Computed values

| compound | symmetry | theory | result |
|---|---|---|---|
| CaSnS3O12 | R3c | r2SCAN meta-GGA | NLO coefficient d_powder 0.53 pm/V; max. d_SHG (all polarizations parallel) 1.00 pm/V; nonlinear optical Miller delta δM 0.194 pm/V |
| Mg3B7O13F boracite | - | r2SCAN meta-GGA | NLO coefficient d_powder 0.45 pm/V; max. d_SHG (all polarizations parallel) 0.83 pm/V; nonlinear optical Miller delta δM 0.116 pm/V |
| C40 molybdenum disilicide | - | r2SCAN meta-GGA | NLO coefficient d_powder 0.00 pm/V; max. d_SHG (all polarizations parallel) 0.00 pm/V |
| CaAs2S4 | P1 | r2SCAN meta-GGA | NLO coefficient d_powder 71.0 pm/V; max. d_SHG (all polarizations parallel) 158 pm/V; nonlinear optical Miller delta δM 0.291 pm/V |